Simulation summary

crystal & symmetry & system & method & remark & result \\
\hline
La$_3$Ga$_2$ & I4/mmm, no. 139 & lattice parameters set to La$_3$Cd$_2$ values & HSEsol & - & electronic density of states near the Fermi level (within about 0.2 eV) 1.013 states/eV per atom \\
Zr4O & Pm-3m & - & r²SCAN & - & electronic density of states near the Fermi level (within about 0.2 eV) 0.689 states/eV per atom; direction-averaged Drude plasma frequency 4.742 eV; bulk resistivity × MFP, directional mean 11.14 10⁻¹⁶ Ω m² \\
Cu3Au-type Pt$_3$Cd & - & lattice parameters set to Pt$_3$In values & r2SCAN+rVV10 & - & electronic density of states near the Fermi level (within about 0.2 eV) 0.890 states/eV per atom; ⟨v$_F$⟩ 4.477 10⁵ m/s \\
MgScNi$_4$ & F$\bar{4}$3m, no. 216 & - & HSE & - & electronic density of states near the Fermi level (within about 0.2 eV) 0.413 states/eV per atom \\
CdSb$_2$ & I4$_1$22, no. 98 & +0.75% (110) biaxial strain & LDA & - & electronic density of states near the Fermi level (within about 0.2 eV) 0.133 states/eV per atom; E(ε) − E(0) 0.962 meV atom⁻¹; avg. in-plane stress (+ = tension) 0.615 GPa \\
SrAg$_5$ & P6/mmm, no. 191 & +1.5% (11$\bar{2}$0) biaxial strain & optB88-vdW & - & electronic density of states near the Fermi level (within about 0.2 eV) 0.398 states/eV per atom; E(ε) − E(0) 2.709 meV atom⁻¹; avg. in-plane stress (+ = tension) 1.414 GPa \\
Nb$_4$Au$_3$ & P6/mmm, no. 191 & - & GGA-PBEsol & doubtful & electronic density of states near the Fermi level (within about 0.2 eV) 0.947 states/eV per atom \\
Sr$_2$IrSnN$_2$ & Pmmm, no. 47 & - & SCAN+rVV10 & - & electronic density of states near the Fermi level (within about 0.2 eV) 0.244 states/eV per atom \\
MgPt$_2$Al & P4/mmm, no. 123 & lattice parameters set to MgAu$_2$Al values & HSE & - & electronic density of states near the Fermi level (within about 0.2 eV) 0.371 states/eV per atom; ⟨v$_F$⟩ 8.942 10⁵ m/s \\
Mn2Bi & P4/nmm & - & WC & not the ground state & electronic density of states near the Fermi level (within about 0.2 eV) 1.197 states/eV per atom; spin polarization near E$_F$ 11.78 %; maximum site-projected spin moment 2.804 Bohr magnetons \\
Cu$_2$Ag$_3$ & C2/m, no. 12 & - & SOGGA & - & electronic density of states near the Fermi level (within about 0.2 eV) 0.283 states/eV per atom \\
Ir2RhCu & P4mm & - & GGA-PBEsol & - & electronic density of states near the Fermi level (within about 0.2 eV) 0.723 states/eV per atom; ⟨v$_F$⟩ 4.847 10⁵ m/s; Hill-averaged shear modulus G$_H$ 158.2 GPa; polycrystalline Young's modulus (Hill) 401.2 GPa; elastic constant C$_{11}$ 559.0 GPa; elastic constant C$_{12}$ 140.9 GPa \\